| Compound | Symmetry | Functional | Result |
|---|---|---|---|
| GaBiO3 | Pmc21, No. 26 | MACE-MPA-0+D3(BJ) (machine-learned potential) | G_VRH 48.55 GPa; Young's modulus (Voigt–Reuss–Hill average) 123.9 GPa; Poisson's ratio νH in the Hill approximation 0.276; speed of sound (longitudinal, polycrystalline) 4.363 km/s; speed of sound (shear waves, polycrystal) 2.426 km/s; θD from elastic constants 340.8 K |
| Mo6Nb5Ta | Immm, No. 71 | MACE-MPA-0 (machine-learned potential) | G_VRH 72.66 GPa; Young's modulus (Voigt–Reuss–Hill average) 199.2 GPa; Poisson's ratio νH in the Hill approximation 0.371; speed of sound (longitudinal, polycrystalline) 5.957 km/s; speed of sound (shear waves, polycrystal) 2.697 km/s; θD from elastic constants 352.7 K |
| Sc2Hf2N3 | C2/m | MACE-MPA-0 (machine-learned potential) | G_VRH 107.6 GPa; Young's modulus (Voigt–Reuss–Hill average) 267.9 GPa; Poisson's ratio νH in the Hill approximation 0.244; speed of sound (longitudinal, polycrystalline) 6.035 km/s; speed of sound (shear waves, polycrystal) 3.511 km/s; θD from elastic constants 489.7 K |
| BaCaF2 | R-3m | SevenNet-l3i5+D3(BJ) (machine-learned potential) | G_VRH 6.43 GPa; Young's modulus (Voigt–Reuss–Hill average) 18.15 GPa; single-crystal elastic constant C11 49.25 GPa; single-crystal elastic constant C12 38.12 GPa; single-crystal elastic constant C13 23.15 GPa; single-crystal elastic constant C33 43.11 GPa |
| AlAuTa2 | P4/mmm, No. 123 | MACE-MPA-0 (machine-learned potential) | G_VRH 62.22 GPa; Young's modulus (Voigt–Reuss–Hill average) 167.6 GPa; single-crystal elastic constant C11 301.1 GPa; single-crystal elastic constant C12 123.3 GPa; single-crystal elastic constant C13 142.4 GPa; single-crystal elastic constant C33 229.5 GPa |
| BiBr3 | R-3 | DFT-LDA | G_VRH 7.25 GPa; Young's modulus (Voigt–Reuss–Hill average) 18.90 GPa; single-crystal elastic constant C11 24.52 GPa; single-crystal elastic constant C12 11.98 GPa; single-crystal elastic constant C13 10.78 GPa; single-crystal elastic constant C33 28.24 GPa |
| TlBeCl3 | C2/m, No. 12 | PET-OMat-S (machine-learned potential) | G_VRH 3.29 GPa; Young's modulus (Voigt–Reuss–Hill average) 8.47 GPa; Poisson's ratio νH in the Hill approximation 0.289; speed of sound (longitudinal, polycrystalline) 1.700 km/s; speed of sound (shear waves, polycrystal) 0.926 km/s; θD from elastic constants 101.6 K |
| Pd5Pt | C2/m, No. 12 | EAM (force field) | G_VRH 59.24 GPa; Young's modulus (Voigt–Reuss–Hill average) 162.3 GPa; Poisson's ratio νH in the Hill approximation 0.370; speed of sound (longitudinal, polycrystalline) 4.562 km/s; speed of sound (shear waves, polycrystal) 2.074 km/s; θD from elastic constants 284.7 K |